First-principles data

InCuAuAg (space group Pmm2), 1 + 1 superlattice by r2SCAN → mean distance from Au to its 12 nearest neighbours 2.889 Å